DFT results

compound	functional	remark	result
amorphous Si52La25Mg23 oxide	r²SCAN+rVV10	a learned potential made the glass; this method failed its lab check; its conductivities tend to be low	thermal conductivity at 100 K from Allen-Feldman theory 0.376 W/m·K; thermal conductivity at 150 K from Allen-Feldman theory 0.518 W/m·K; thermal conductivity at 200 K from Allen-Feldman theory 0.616 W/m·K; thermal conductivity at 250 K from Allen-Feldman theory 0.684 W/m·K; thermal conductivity at 400 K from Allen-Feldman theory 0.800 W/m·K; thermal conductivity at 500 K from Allen-Feldman theory 0.840 W/m·K
melt-quenched amorphous Si38Ge31Se31	r²SCAN+rVV10	a learned potential made the glass; this method failed its lab check; its conductivities tend to be low	thermal conductivity at 100 K from Allen-Feldman theory 0.213 W/m·K; thermal conductivity at 150 K from Allen-Feldman theory 0.239 W/m·K; thermal conductivity at 200 K from Allen-Feldman theory 0.251 W/m·K; thermal conductivity at 250 K from Allen-Feldman theory 0.258 W/m·K; thermal conductivity at 400 K from Allen-Feldman theory 0.266 W/m·K; thermal conductivity at 500 K from Allen-Feldman theory 0.268 W/m·K
melt-quenched amorphous 86.4SiO2–13.6La2O3 (mol%)	r²SCAN+rVV10	a learned potential made the glass; this method failed its lab check; its conductivities tend to be low	thermal conductivity at 100 K from Allen-Feldman theory 0.369 W/m·K; thermal conductivity at 150 K from Allen-Feldman theory 0.490 W/m·K; thermal conductivity at 200 K from Allen-Feldman theory 0.575 W/m·K; thermal conductivity at 250 K from Allen-Feldman theory 0.637 W/m·K; thermal conductivity at 400 K from Allen-Feldman theory 0.752 W/m·K; thermal conductivity at 500 K from Allen-Feldman theory 0.795 W/m·K
melt-quenched amorphous As10Se60S30	r²SCAN+rVV10	a learned potential made the glass; this method failed its lab check; its conductivities tend to be low	thermal conductivity at 600 K from Allen-Feldman theory 0.130 W/m·K